Simulation summary

CaLaSi2 (Amm2, orthorhombic) | HSE12 | calculated Eg 0.00 eV
Cs2Te (Pnma, orthorhombic) | WC | calculated Eg 1.77 eV; vs measured: band gap 3.3 eV
Sr2IrPtC2 (Pmmm) | DFT (LDA) | calculated Eg 0.00 eV
Mg2PH (R-3m) | hybrid DFT (HSE06) | calculated Eg 2.69 eV